First-principles data

clean TiN (100) facet, bis(ethylcyclopentadienyl)ruthenium adsorbed on a full inhibitor layer of trichloro(propyl)silane (bound by Si(nPr)Cl3 → SiC3H7Cl2* + Cl*; 1.7 per nm²), less one molecule per cell,, lateral cell area: 1.78 nm² by r2SCAN+rVV10 => shortest distance from the molecule's C to the surface's Ti 2.70 Å, height of the precursor's Ru above the undisturbed layer's top heavy atom -1.1 Å, net Bader charge of the adsorbed molecule 0.02 e